Computed values

| formula | space group | case | method | result |
|---|---|---|---|---|
| tetragonal scheelite BiVO₄ | - | - | HSEsol | calculated band gap 3.29 eV |
| Mg₂PtSi | P6₃/mmc, hexagonal | in the Mg₂PtAl lattice | DFT (LDA) | calculated band gap 0.00 eV |
| Mg₂Be₄SeS₅ | P1, triclinic | - | optB86b-vdW | electron effective mass 0.40 m_e |
| Zn₆HfO₈ | Fm-3m, cubic | - | HISS | bulk modulus 163 GPa |